Calculated properties

1. Ca3ZnIn3Ge2 (P-62m): r²SCAN interband ε2 (0.5 eV) 10, interband ε2 (0.75 eV) 15, interband ε2 (1 eV) 29, interband ε2 (1.25 eV) 39, interband ε2 (1.5 eV) 33, interband ε2 (2 eV) 33
2. trigonal Ca2LaSb2 (P-3m1, trigonal): r2SCAN+rVV10 interband ε2 (0.5 eV) 14, interband ε2 (0.75 eV) 7.7, interband ε2 (1 eV) 4.3, interband ε2 (1.25 eV) 2.3, interband ε2 (1.5 eV) 2.4, interband ε2 (2 eV) 4.3
3. cubic ScHfZnGa (F-43m, cubic): r²SCAN interband ε2 (3 eV) 16, interband ε2 (5 eV) 6.7
4. monoclinic YMg3Ni (P21/m, monoclinic): r²SCAN interband ε2 (3 eV) 10, interband ε2 (5 eV) 3.5
5. orthorhombic La3MgNi3 (Cmcm, orthorhombic): r²SCAN interband ε2 (3 eV) 13, interband ε2 (5 eV) 4.4
6. tetragonal Y2NbMnSi2 (P-4m2, tetragonal): r²SCAN interband ε2 (0.5 eV) 36, interband ε2 (0.75 eV) 45, interband ε2 (1 eV) 32, interband ε2 (1.25 eV) 21, interband ε2 (1.5 eV) 17, interband ε2 (2 eV) 16
7. Sr4CaB3N6 (Im-3m): r²SCAN interband ε2 (3 eV) 0.29, interband ε2 (5 eV) 3.9
8. Mn3CrTe4 (P-3m1): r²SCAN interband ε2 (3 eV) 12, interband ε2 (5 eV) 9.1
9. tetragonal RhAg8 (I4/mmm, tetragonal): r²SCAN interband ε2 (3 eV) 5.2, interband ε2 (5 eV) 4.2
10. tetragonal TaRh2Pt (P4/mmm, tetragonal): r²SCAN interband ε2 (0.5 eV) 8.9, interband ε2 (0.75 eV) 26, interband ε2 (1 eV) 35, interband ε2 (1.25 eV) 36, interband ε2 (1.5 eV) 26, interband ε2 (2 eV) 40
11. Sr2RhGa6 (P-3m1): r²SCAN interband ε2 (3 eV) 12, interband ε2 (5 eV) 6.3
12. YGaTe2 (R-3m): r2SCAN+rVV10 interband ε2 (3 eV) 22, interband ε2 (5 eV) 12
13. MnAuZn2 (Fm-3m): r²SCAN interband ε2 (3 eV) 12, interband ε2 (5 eV) 7.0
14. hexagonal ordered Ba0.5Sr0.5In3 (P-6m2, hexagonal): r²SCAN interband ε2 (3 eV) 11, interband ε2 (5 eV) 4.9
15. monoclinic Ta2PtTe6 (C2/m, monoclinic): r2SCAN+rVV10 interband ε2 (0.5 eV) 39, interband ε2 (0.75 eV) 20, interband ε2 (1 eV) 14, interband ε2 (1.25 eV) 12, interband ε2 (1.5 eV) 12, interband ε2 (2 eV) 9.9
16. cubic Na2Pd6P (Fm-3m, cubic): r²SCAN interband ε2 (3 eV) 12, interband ε2 (5 eV) 6.1
17. tetragonal Sc4Ir5Ga (P4/mmm, tetragonal): r²SCAN interband ε2 (3 eV) 7.9, interband ε2 (5 eV) 17
18. Sr2Pd2Si (C2/c): r²SCAN interband ε2 (3 eV) 6.5, interband ε2 (5 eV) 5.2
19. orthorhombic La2HfCo (Pnma, orthorhombic): r²SCAN interband ε2 (3 eV) 13, interband ε2 (5 eV) 5.9
20. monoclinic CaMg3In2 (C2/m, monoclinic): r²SCAN interband ε2 (0.5 eV) 81, interband ε2 (0.75 eV) 58, interband ε2 (1 eV) 42, interband ε2 (1.25 eV) 37, interband ε2 (1.5 eV) 38, interband ε2 (2 eV) 28
21. cubic Ti6Rh7Ga16 (Fm-3m, cubic): r²SCAN interband ε2 (3 eV) 11, interband ε2 (5 eV) 10
22. Ta2NiS5 (Cmcm): r2SCAN+rVV10 interband ε2 (0.5 eV) 5.2, interband ε2 (0.75 eV) 4.5, interband ε2 (1 eV) 5.9, interband ε2 (1.25 eV) 6.3, interband ε2 (1.5 eV) 7.5, interband ε2 (2 eV) 11
23. BaAg2 (P6/mmm): r²SCAN interband ε2 (0.5 eV) 24, interband ε2 (0.75 eV) 26, interband ε2 (1 eV) 16, interband ε2 (1.25 eV) 17, interband ε2 (1.5 eV) 23, interband ε2 (2 eV) 11
24. Ag3ZnSn (P21/m): r²SCAN interband ε2 (0.5 eV) 93, interband ε2 (0.75 eV) 62, interband ε2 (1 eV) 39, interband ε2 (1.25 eV) 28, interband ε2 (1.5 eV) 20, interband ε2 (2 eV) 13